DFT results

We ran HSE06 on r2SCAN geometries on the O atom (of those within 4 Å) whose 1s level changes most at an O vacancy holding two H (charge 0) in amorphous phase of In-Ga-Zn-O with 5:1:6 cation stoichiometry (remark: such values missed their lab check; a learned potential made the glass; some sites include a lasting rearrangement of the glass) and found that its site-averaged magnitude of C_Q for ¹⁷O (6 sites) is 2.40 MHz, its unsigned ¹⁷O QCC (C_Q), min. over 6 sites is 1.51 MHz, its greatest magnitude of C_Q = e²qQ/h for ¹⁷O among 6 sites is 3.27 MHz and its 1σ spread in the magnitude of C_Q(¹⁷O) across 6 sites is 0.61 MHz.